Crystal & Space group & Method & Remark & Result \\
\hline
monoclinic La₃Ge₂Si₂ & C2/m & DFT (r2SCAN) & metallic, and in good metals electrons carry most of the heat & Pugh's ratio B/G 1.61; longitudinal acoustic velocity 4.70 km/s; transverse sound velocity 2.74 km/s; v_m 3.03 km/s; Debye temperature T_D 309 K; minimum lattice contribution to the thermal conductivity 0.66 W/mK \\
tetragonal Ir₄WMg₃ & P4/mmm & DFT (r2SCAN) & - & Re ε_r at 633 nm wavelength 8.4; imaginary part of the dielectric constant at a wavelength of 633 nm 22 \\
trigonal Cr₂CsCl₆ & P3̄1m & r²SCAN+U+rVV10 & - & m_e* (DOS) 11 m_e; conduction-band effective DOS at room temperature 9.6e+20 cm⁻³; energy offset of the next same-spin conduction band 0.49 eV; E_CBM(opposite spin) − E_CBM 2.15 eV; m_h 14 m_e; hole density-of-states effective mass 9.4 m_e \\
cubic rubidium tetrahydridoborate & F4̄3m & DFT (r2SCAN) & - & conduction-band effective mass 0.66 m_e \\